Calculated properties

r²SCAN+rVV10 with HSE06 band edges predicts that Ge_Se in wurtzite cadmium(II) selenide [P6_3mc] (in the growth that favours it most, with chemical potentials relative to the elements of 0 eV for Ge and -1.45 eV for Se) (remark: not checked against measurements) has a formation energy for EF in the middle of the band gap of 2.35 eV.

r²SCAN with HSE06 band edges gives Ce_Al in wurtzite aluminium nitride (with the pure elements as reservoirs) (remark: not converged with the cell's size; not checked against measurements) a formation energy for EF in the middle of the band gap of 2.89 eV and a thermodynamically stable charge state at EF = E_VBM + Eg/2 of 1 e.